{"formula": "Na4Cu2TiSnO8", "sg": "P-1", "xc": "r²SCAN+U", "calculated band gap [eV]": 1.8}
{"formula": "sodium cuprate(III)", "sg": "Cmcm", "xc": "r²SCAN+U", "share of the heat-carrying phonons' scattering that is by four-phonon collisions at 300 K by the Boltzmann equation in r2SCAN+U [%]": 16.1}
{"formula": "Cs2SrO2", "sg": "Pbcn", "case": "temperature: 300", "xc": "Boltzmann equation in PET-MAD, on a structure that the potential relaxed and DFT didn't", "mean lattice thermal conductivity at 300 K by the Boltzmann equation in a learned potential [W/(m K)]": 1.22, "lattice thermal conductivity in its best direction at 300 K by the Boltzmann equation in a learned potential [W/(m K)]": 1.96, "lattice thermal conductivity in its worst direction at 300 K by the Boltzmann equation in a learned potential [W/(m K)]": 0.79, "ratio of the best direction's lattice thermal conductivity to the worst's at 300 K by the Boltzmann equation in a learned potential": 2.48, "mean lattice thermal conductivity with one isotope of each element at 300 K by the Boltzmann equation in a learned potential [W/(m K)]": 1.22, "mean width of the phonons, as a share of their frequency, at 300 K by the Boltzmann equation in a learned potential [%]": 5.00}
{"formula": "Cu4MgTa3O12", "sg": "R3", "xc": "r²SCAN+U", "density [g/cm³]": 7.78, "energy above competing phases [meV/atom]": 75}